Simulation summary

NdGa₂(0001) (P6/mmm) on an Y₃Ge₄(001) (Cmcm) substrate by r2SCAN+rVV10 → work of separation 2.15 J/m², shortest distance across 2.84 Å, contact potential -1.05 eV
NbSe₃(001) (P2₁/m) on a RbNdS₂(0001) (R3̄m) substrate, lattice match 2 by r2SCAN+rVV10 → shortest distance across 3.31 Å, interface dipole 3.04 eV
ErAs(100) (Fm3̄m)/ScVO₄(110) (I4₁/amd) by r2SCAN+rVV10 with HSE06 band edges (remark: this method failed a lab check: a barrier's change between two metals on one substrate; 4f levels left out) → electron barrier 0.372 eV, hole barrier 3.77 eV
Bi(011̄2) (R3̄m)/P(010) (Cmce) by r2SCAN+rVV10 with HSE06 band edges (remark: this method failed a lab check: a barrier's change between two metals on one substrate) → electron barrier 0.164 eV, hole barrier 0.229 eV
LaOBr/BiOBr vdW heterojunction by r2SCAN+rVV10 with HSE06 band edges (remark: this method failed a lab check: barrier for holes) → hole barrier from the lower sheet into the upper -0.0190 eV
HgCdTe₂(100) (P4̄m2) [zincblende (110)] on a Na₂S(110) (Fm3̄m) substrate by r2SCAN+rVV10 → work of separation 0.792 J/m², shortest distance across 2.60 Å, interface dipole 1.49 eV
P-3m1 Ti2O(01-11) on Pmc21 AlGaN2(010) [wurtzite (10-10)] by r2SCAN+rVV10 with HSE06 band edges (remark: this method failed a lab check: a barrier's change between two metals on one substrate) → electron barrier 1.62 eV, hole barrier 2.77 eV
LiCl(100) (Fm3̄m) on a SrTiO₃(100) (Pm3̄m) substrate by r2SCAN+rVV10 → work of separation 0.530 J/m², shortest distance across 1.94 Å, interface dipole -0.0475 eV
Sb3Pb on amorphous Al2O3 by r2SCAN with HSE06 band edges (remark: a learned potential made the glass; doubtful) → hole barrier 4.02 eV
BeSe(110) (F4̄3m) on a BaTiO₃(100) (P4mm) substrate, lattice match 2 by r2SCAN+rVV10 → work of separation 0.664 J/m², shortest distance across 1.52 Å, interface dipole 0.952 eV
CaSnO₃(101̄4) (R3̄)/SnO₂(100) (P4₂/mnm) heterostructure, lattice match 2 by r2SCAN+rVV10 with HSE06 band edges → valence offset (film less substrate) 0.363 eV, conduction offset (film less substrate) 2.31 eV
HfSe₂(0001) (P3̄m1) on a GaP(111)B (F4̄3m) substrate by r2SCAN+rVV10 → work of separation 0.365 J/m², shortest distance across 2.47 Å, interface dipole -0.0617 eV
InSe(0001) (P6₃/mmc)/SrSi₆N₈(010) (Imm2) heterostructure by r2SCAN+rVV10 with HSE06 band edges → valence offset (film less substrate) 1.04 eV, conduction offset (film less substrate) -2.28 eV
LaGa₂(0001) (P6/mmm) on a GaSe(0001) (P6₃/mmc) substrate, lattice match 2 by r2SCAN+rVV10 (remark: this method failed a lab check: work of separation) → work of separation 1.54 J/m²
Cmc21 Zn2PN3(100) on Cmcm Ta3N5(110) by r2SCAN+rVV10 with HSE06 band edges → valence offset (film less substrate) -0.0278 eV, conduction offset (film less substrate) 1.95 eV
Cmcm CrB(111) on I4/mmm Ba2ZrS4(001) by r2SCAN+rVV10 (remark: this method failed a lab check: work of separation) → work of separation 1.10 J/m²